Ni$_{2}$PtFe$_{3}$ (space group Pmma, #51)
functional: MACE-MPA-0 (machine-learned potential)
remark: without LO-TO splitting
top zone-centre optical mode: 250 cm-1

Zn$_{2}$MgS$_{2}$Se (space group P3m1, #156), neutral vacant Mg site (next to 4 S), cell size N$_{atoms}$ = 48
functional: r2SCAN meta-GGA
remark: doubtful: the moment doesn't fit the electron count, so bands are partly filled on this k-mesh
total magnetization of the cell: 1.566 μ_B
maximum atom-resolved spin moment: 0.284 μ_B

SrSeO$_{3}$ (100) surface (space group P2$_{1}$/m, #11), 12.6 Å thin film
functional: r2SCAN meta-GGA
surface energy per unit area: 0.67 J/m^2

AgCu3Al3 (space group R3m)
functional: PET-MAD-S 1.6 (machine-learned potential)
remark: without LO-TO splitting
top zone-centre optical mode: 334 cm-1

Ga$_{6}$Te$_{3}$SeS$_{2}$ (space group Cm, #8)
functional: HSE12s
computed energy gap: 1.80 eV

TiAsS$_{4}$ (space group P2/m, #10)
functional: rev-vdW-DF2
heat of formation: -0.76 eV/atom

In2Al2NP3 (space group Pmm2), neutral N-on-P antisite (site 1 of 2), 32-atom cell
functional: HSE03
computed widest gap in the density of states around E$_{F}$: 0.536 eV
computed ε(lowest unoccupied) − ε(highest occupied): 0.536 eV

AgAuBaGe$_{2}$ (space group I$\bar{4}$m2, #119), neutral Au interstitial, 25-site supercell, all Δμ = 0 relative to the elemental phases
functional: MACE-MPA-0 (machine-learned potential)
formation enthalpy: 1.46 eV